At the DFT-HSE06 level, the (1 1 0) facet of YPtPdIn intermetallic (space group F4̄3m) (7.1 Å film) shows a density of states within about 0.2 eV of the Fermi level of 0.494 states/eV per atom. At the DFT-r2SCAN level, the hafnium molybdenum carbide Hf₃MoC₄ (space group P1̄) shows a density of states within about 0.4 eV of the Fermi level of 0.309 states/eV per atom. At the DFT-r2SCAN level, the (001) surface of Ta3Ga2N (space group P4132) (5.2 Å film) shows a surface energy of 2.3 J/m2. According to DFT-PBEsol, the indium aluminum gallium antimonide In₆AlGaSb₈ (space group Amm2) has an energy of mixing from In3GaSb4 and In3AlSb4 in the I-42m structure of 0.046 meV/atom.